Computed values

| Formula | Space group | Case | Theory | Remark | Result |
|---|---|---|---|---|---|
| SrAu5 | P6/mmm | r2SCAN-optimized geometry | DFT-PBEsol | - | ρ₀λ product along a (constant mean free path approximation) 18.7 ×10⁻¹⁶ Ω m²; resistivity–mean free path product for transport along c, constant-λ approximation 8.91 ×10⁻¹⁶ Ω m²; ρ·λ (constant-MFP model, with ρ taken as 3/Tr σ) 13.7 ×10⁻¹⁶ Ω m² |
| gas-phase ion-pair formation e⁻ + TMDSO → CH3SiH(O)CH3⁻ + SiHMe2⁺ + e⁻ | - | parent molecule: 1,1,3,3-tetramethyldisiloxane | ωB97M-V//ωB97X-D3(BJ) | not checked against measurements | thermodynamic threshold (T = 0 K) 9.37 eV |
| GaN:Sc (8.33 cat%), layered hexagonal structure with the layers fixed flat | - | epitaxially strained to the (0001) plane of the wurtzite phase at 0% biaxial strain, single Ga44Sc4N48 SQS | r²SCAN+rVV10 | - | average Bader charge of Ga 1.70 e; average Bader charge of Sc 1.89 e; average Bader charge of N -1.71 e |
| Σ5 (430)/(100)[001] asymmetric tilt grain boundary in bcc Ta | - | - | RPBE | the same calculation in r2SCAN missed its lab check | γGB 1.468 J/m^2 |